DFT results

Q: What does DFT-PBE give for Sr2SiCO6 (R32) (+1% biaxial strain in the (0001) plane)?
A: The average volume per atom is 15.9 Å³/atom.

Task: estimate the rev-vdW-DF2 result for W2Mo2Se3Te5 (Pm) (+1.5% uniaxial strain along [010]).
Answer: average volume per atom 24.9 Å³/atom

Q: What does DFT-PBEsol give for SnGeSb4Te8 (Cm)?
A: The average volume per atom is 32.2 Å³/atom.

Task: estimate the PET-OMAD-S (machine-learned potential) result for Sr2InVS6 (Pmm2).
Answer: average volume per atom 23.9 Å³/atom